* orthorhombic HfSn2GeO8 (#35), substitutional Bi impurity at the Sn site (site 1 of 2), sublattice concentration 1/4: mBJ (remark: doubtful) net spin moment of the cell 0.500 μB, largest spin moment on one atom 0.080 μB
* monoclinic Na3Pb2 (#12), (110) surface plane, 15.2 Å thick film: DFT-PBEsol (remark: doubtful) density of states within about 0.2 eV of the Fermi level 0.496 states/eV per atom
* Ti2HfCN2 (Imm2), (010) surface, 6.5 Å film: RPBE work function 2.69 eV
* CaCdPCl (Pmm2): DFT-PBE lattice constant a 4.402 Å, lattice constant b 5.158 Å, lattice constant c 4.276 Å
* ordered Mo0.5W0.5S2, neutral S-site vacancy (next to 1 Mo and 2 W) in a sheet, 36-atom simulation cell, with respect to the elemental phases: DFT-PBEsol formation energy 3.03 eV
* B1 PbS, (001) surface plane, 14.9 Å thick film: revTPSS electron affinity 3.45 eV; vs observed: PbS (Fm-3m): electron affinity 4.6 eV (300 K)
* hexagonal La3AgSiS7 (#173): DFT-PBEsol electron effective mass 0.96 electron masses
* monoclinic In5AlAs6 (#8), substitutional Sn impurity at the As site (site 3 of 6), 4.17% Sn doping: DFT-PBE lattice constant a 22.47 Å, lattice constant b 4.341 Å, lattice constant c 7.517 Å, mean distance from the doped site to its 4 nearest neighbours 2.757 Å, change in volume per atom 1.113 %
* cubic TaCo2 (#227), substitutional Fe impurity at the Co site, sublattice concentration 1/16: r2SCAN+rVV10 (remark: doubtful) net spin moment of the cell 24.08 μB
* rhombohedral Li2Ag (#160), (11-20) surface plane, 4.4 Å thick film: DFT-PBE work function 2.86 eV
* GaF3 (R-3c), (10-10) surface, 7.2 Å film: DFT-PBEsol electron affinity 5.99 eV
* B20 RuSi, neutral Ru-site vacancy, Si-rich limit, 32-atom supercell: DFT-PBEsol formation energy 0.23 eV
* A15 Nb3Ir: DFT-r2SCAN lattice constant a 5.149 Å; vs observed: a = 5.133 Å (A15)
* tetragonal CsAuCl3 perovskite (#139), neutral Cu interstitial, simulation box of 30 atoms: DFT-r2SCAN (remark: doubtful: the moment doesn't fit the electron count, so bands are partly filled on this k-mesh) net spin moment of the cell 0.556 μB, largest spin moment on one atom 0.089 μB
* W2S3Se (Cm): DFT-PBE theoretical band gap 0.88 eV
* tetragonal ordered Sn0.5Si0.5O2 (#109): DFT-PBEsol density 5.823 g/cm³, mean distance to the nearest neighbour 1.810 Å, lattice constant a 6.381 Å, lattice constant c 5.905 Å, mean distance from Sn to its 6 nearest neighbours 2.033 Å
* monoclinic CsHSO4 (#14): PBE+D4 theoretical widest gap near the Fermi level 5.798 eV, theoretical gap between filled and empty levels 5.798 eV
* orthorhombic ordered GaAs0.2Sb0.8 (#44): SevenNet-0 (machine-learned potential) volume 28.7 Å³ per atom
* orthorhombic IrNiSi2 (#31), (100) surface plane, 7.0 Å thick film: DFT-PBE surface energy 1.98 J/m²
* Bi2BrI2Cl3, sheet: PBE+D3(BJ) (remark: doubtful) ionization energy 7.05 eV
* β1-NiZn (#123), neutral Zn-on-Ni antisite defect, simulation box of 32 atoms: DFT-PBEsol density of states within about 0.4 eV of the Fermi level 0.381 states/eV per atom
* wurtzite CdS (P63mc), (10-10) surface, 14.6 Å film: HSE06@PBE theoretical band gap 2.21 eV; vs observed: bulk CdS (P63mc): band gap 2.4 eV (bulk)
* chalcopyrite CuGaSe2 (I-42d), Pb substituting for Ga, 1 in 8: PBE+D3(BJ) (remark: doubtful: it includes the strain energy of another functional's geometry) substitution energy 1.48 eV
* rhombohedral MnFe3 (#166), (11-20) surface plane, 3.6 Å thick film: DFT-PBEsol (remark: doubtful) density of states within about 0.2 eV of the Fermi level 2.358 states/eV per atom